First-principles data

Q: What does r²SCAN give for PtUO4 (C2/m) (temperature: 600, doping: 20)?
A: The electron conductivity effective mass m*c (n = 10²⁰ cm⁻³, T = 600 K) is 11.63 m_0, the Fermi surface complexity factor at 600 K for an electron concentration of 10²⁰ cm⁻³ is 0.5, the peak thermoelectric power factor (PF) for electrons along the most favorable axis at 600 K with a constant relaxation time of 10 fs is 31.9 μW/(cm K²), the hole m*_cond at p = 10²⁰ cm⁻³ and 600 K is 1.75 m_0, the complexity factor Nv*K* at a hole doping level of 10²⁰ cm⁻³ and T = 600 K is 3.3 and the (S²σ)_max for hole doping along the highest-PF axis (CRTA, τ = 10 fs, T = 600 K) is 89.6 μW/(cm K²).